Simulation summary

compound	space group	method	formation energy from the elements [eV/atom]
NaSbTe₂	P3m1, trigonal	PBE+D3(BJ)	-0.25